Compound; Space group; Theory; Remark; Result; measured
cubic thoria; -; r2SCAN0; -; calculated bandgap energy 7.2 eV; optical gap 6.0 eV (approximate value)
FeGe(OH)6; P1; RPBE; -; spin moment at the Fe site 3.45 μ_B; -
Pb4FeSb6S14; P21/c; B3LYP; it relaxed far from the starting structure; "effective isotropic shear modulus μ 8.23 GPa; polycrystalline Young's modulus E 20.5 GPa; Poisson's ratio (polycrystalline average) 0.242; elastic stiffness constant C11 18.9 GPa; elastic stiffness constant C12 7.5 GPa; elastic stiffness constant C13 12.0 GPa"; -
C15 ZrV2; -; rVV10; -; "longitudinal wave velocity v_l 4.89 km/s; transverse sound velocity v_t 1.18 km/s; T_Debye 156 K"; Debye temperature 219 K (Laves phase, calorimetric)